Simulation summary

Calculations on Hf$_3$Zr (Cmmm) with mTASK yield a mean density of states in a window of roughly ±0.2 eV centred on E$_F$ of 1.206 states/eV per atom and a mean carrier speed at the Fermi energy of 4.605 10⁵ m/s.
With LDA+SOC, we obtain for Ta$_2$NbIr (Fm$\bar{3}$m) a mean density of states in a window of roughly ±0.2 eV centred on E$_F$ of 0.456 states/eV per atom and a mean carrier speed at the Fermi energy of 3.141 10⁵ m/s.
With GGA-PBEsol, we obtain for Ti2PtAu (Cmmm) a mean density of states in a window of roughly ±0.2 eV centred on E$_F$ of 1.059 states/eV per atom, a mean carrier speed at the Fermi energy of 3.883 10⁵ m/s, a Hill shear modulus of 80.18 GPa, a VRH Young's modulus of 211.2 GPa, a Drude plasma energy ħω_p averaged over directions of 5.697 eV and a direction-averaged ρλ of 6.814 10⁻¹⁶ Ω m².
Calculations on Ca$_2$Ga$_3$Ge (Cm) with r2SCAN+D3(BJ) yield a mean density of states in a window of roughly ±0.2 eV centred on E$_F$ of 0.336 states/eV per atom.